Computed values

With r²SCAN+U, we obtain for Mn3Sr4Ge3O15 (P63/m, #176) a quadrupole coupling size (Ge) of 20.0 MHz and a highest NQR line (Ge) of 3.32 MHz.
Calculations on Ru2Zn2Ge (P4/mbm) with DFT-r2SCAN yield a quadrupole coupling size (Zn) of 18.3 MHz, a highest NQR line (Zn) of 4.98 MHz, a field gradient Vzz (Ge) of 26.7 ×10²¹ V/m², a field gradient's asymmetry (Ge) of 0.00, a quadrupole coupling size (Ge) of 127 MHz and a highest NQR line (Ge) of 21.1 MHz.
With r²SCAN+U+rVV10, we obtain for Mn2NaCs3Cl9 (P-3m1, #164) a quadrupole coupling size (Mn) of 4.93 MHz and a highest NQR line (Mn) of 1.48 MHz.
Calculations on TaZr2Hf3N6 (C2/m, #12) with DFT-r2SCAN yield a quadrupole coupling size (Ta) of 109 MHz and a highest NQR line (Ta) of 23.3 MHz.
Calculations on ZnCu8Ni2 (C2/m, #12) with DFT-r2SCAN yield a quadrupole coupling size (Zn) of 5.65 MHz and a highest NQR line (Zn) of 1.70 MHz.
With DFT-r2SCAN, we obtain for NASICON-type CsHf2P3O12 a quadrupole coupling size (Hf) of 628 MHz, a highest NQR line (Hf) of 135 MHz, a field gradient Vzz (P) of -0.84 ×10²¹ V/m² and a field gradient's asymmetry (P) of 0.67.
Calculations on CoNaCs2H6 (P-3m1, #164) with DFT-r2SCAN yield a quadrupole coupling size (Na) of 9.38 MHz, a highest NQR line (Na) of 4.69 MHz, a field gradient Vzz (Co) of 0.84 ×10²¹ V/m², a field gradient's asymmetry (Co) of 0.00, a quadrupole coupling size (Co) of 8.50 MHz and a highest NQR line (Co) of 1.82 MHz.
Calculations on In5Ni2Ba (Immm, #71) with DFT-r2SCAN yield a quadrupole coupling size (Ni) of 1.99 MHz and a highest NQR line (Ni) of 1.07 MHz.
Calculations on InPd2Ca2 (Cmmm, #65) with DFT-r2SCAN yield a quadrupole coupling size (Pd) of 139 MHz, a highest NQR line (Pd) of 38.2 MHz, a field gradient Vzz (In) of -20.7 ×10²¹ V/m², a field gradient's asymmetry (In) of 0.05, a quadrupole coupling size (In) of 387 MHz and a highest NQR line (In) of 64.4 MHz.
Calculations on C7H3N2O6Rb (C2/c, #15) with r²SCAN+rVV10 yield a quadrupole coupling size (N) of 1.17 MHz and a highest NQR line (N) of 0.893 MHz.
With DFT-r2SCAN, we obtain for Pd2MgSc2 (P4/mbm, #127) a quadrupole coupling size (Mg) of 8.38 MHz, a highest NQR line (Mg) of 2.51 MHz, a field gradient Vzz (Pd) of 6.28 ×10²¹ V/m², a field gradient's asymmetry (Pd) of 0.18, a quadrupole coupling size (Pd) of 100 MHz and a highest NQR line (Pd) of 29.9 MHz.
With DFT-r2SCAN, we obtain for In2Au6Cu (P42/mnm, #136) a quadrupole coupling size (In) of 48.5 MHz and a highest NQR line (In) of 7.43 MHz.
With r²SCAN+U, we obtain for NiZnP2O7 (P21/c, #14) a quadrupole coupling size (Ni) of 9.30 MHz and a highest NQR line (Ni) of 4.71 MHz.
With DFT-r2SCAN, we obtain for GaIn (Pmmm, #47) a quadrupole coupling size (Ga) of 5.39 MHz and a highest NQR line (Ga) of 2.79 MHz.
Calculations on Sn3Ni4La2Ge (P-4m2, #115) with DFT-r2SCAN yield a quadrupole coupling size (Ge) of 40.1 MHz and a highest NQR line (Ge) of 6.68 MHz.
With DFT-r2SCAN, we obtain for Rb2LiGa3F12 (R-3m) a quadrupole coupling size (Li) of 0.027 MHz, a highest NQR line (Li) of 0.013 MHz, a field gradient Vzz (Ga) of -9.27 ×10²¹ V/m², a field gradient's asymmetry (Ga) of 0.09, a quadrupole coupling size (Ga) of 38.3 MHz and a highest NQR line (Ga) of 19.2 MHz.
With DFT-r2SCAN, we obtain for CuCl (Pa-3, #205) a quadrupole coupling size (Cl) of 14.4 MHz and a highest NQR line (Cl) of 7.19 MHz.
Calculations on Al3AuCo2Zr3 (P-62m, #189) with DFT-r2SCAN yield a quadrupole coupling size (Co) of 83.8 MHz, a highest NQR line (Co) of 18.0 MHz, a field gradient Vzz (Al) of 2.00 ×10²¹ V/m², a field gradient's asymmetry (Al) of 0.61, a quadrupole coupling size (Al) of 7.08 MHz and a highest NQR line (Al) of 2.00 MHz.
Calculations on Ga2Ir3Ti2 (R-3m, #166) with DFT-r2SCAN yield a quadrupole coupling size (Ga) of 29.2 MHz and a highest NQR line (Ga) of 14.6 MHz.
With DFT-r2SCAN, we obtain for Al3In2FeY3 (P-62m, #189) a quadrupole coupling size (In) of 247 MHz, a highest NQR line (In) of 41.1 MHz, a field gradient Vzz (Al) of -1.56 ×10²¹ V/m², a field gradient's asymmetry (Al) of 0.16, a quadrupole coupling size (Al) of 5.54 MHz and a highest NQR line (Al) of 1.65 MHz.
With DFT-r2SCAN, we obtain for Pd2Sr2Ba3 (C2/m, #12) a quadrupole coupling size (Pd) of 48.5 MHz and a highest NQR line (Pd) of 13.4 MHz.
Calculations on NaBC4O8 (Cmcm, #63) with DFT-r2SCAN yield a quadrupole coupling size (B) of 0.481 MHz and a highest NQR line (B) of 0.242 MHz.
Calculations on Cd3LiKO4 (Cm, #8) with DFT-r2SCAN yield a quadrupole coupling size (Li) of 0.111 MHz and a highest NQR line (Li) of 0.060 MHz.
With DFT-r2SCAN, we obtain for ScHf (R-3m) a quadrupole coupling size (Hf) of 811 MHz and a highest NQR line (Hf) of 174 MHz.
With DFT-r2SCAN, we obtain for VNbTa2 (P4/mmm, #123) a quadrupole coupling size (Nb) of 15.1 MHz, a highest NQR line (Nb) of 2.52 MHz, a field gradient Vzz (V) of -0.51 ×10²¹ V/m², a field gradient's asymmetry (V) of 0.00, a quadrupole coupling size (V) of 0.644 MHz and a highest NQR line (V) of 0.138 MHz.
With DFT-r2SCAN, we obtain for ZrSc2Ag2S6 (P-31m, #162) a quadrupole coupling size (S) of 5.46 MHz and a highest NQR line (S) of 2.77 MHz.
With DFT-r2SCAN, we obtain for Ga2KRbH8 (R-3, #148) a quadrupole coupling size (K) of 0.723 MHz, a highest NQR line (K) of 0.361 MHz, a field gradient Vzz (Ga) of 0.63 ×10²¹ V/m², a field gradient's asymmetry (Ga) of 0.00, a quadrupole coupling size (Ga) of 2.60 MHz and a highest NQR line (Ga) of 1.30 MHz.
With r²SCAN+rVV10, we obtain for InCaSb (Cmcm, #63) a quadrupole coupling size (In) of 268 MHz, a highest NQR line (In) of 42.1 MHz, a field gradient Vzz (Sb) of -16.1 ×10²¹ V/m², a field gradient's asymmetry (Sb) of 0.13, a quadrupole coupling size (Sb) of 212 MHz and a highest NQR line (Sb) of 63.3 MHz.
Calculations on V3Ni (Pm-3n) with DFT-r2SCAN yield a quadrupole coupling size (Ni) of 0.680 MHz and a highest NQR line (Ni) of 0.377 MHz.
Calculations on CsC4O3SF9 (P21, #4) with r²SCAN+rVV10 yield a quadrupole coupling size (S) of 3.84 MHz and a highest NQR line (S) of 1.92 MHz.
With DFT-r2SCAN, we obtain for Al2BaSi2 (I4/mmm, #139) a quadrupole coupling size (Al) of 3.52 MHz, a highest NQR line (Al) of 1.06 MHz, a field gradient Vzz (Si) of -4.07 ×10²¹ V/m² and a field gradient's asymmetry (Si) of 0.00.
Calculations on Sr2RuAgN (P4/mmm) with DFT-r2SCAN yield a quadrupole coupling size (Ru) of 236 MHz, a highest NQR line (Ru) of 70.9 MHz, a field gradient Vzz (N) of -5.84 ×10²¹ V/m², a field gradient's asymmetry (N) of 0.00, a quadrupole coupling size (N) of 2.89 MHz and a highest NQR line (N) of 2.17 MHz.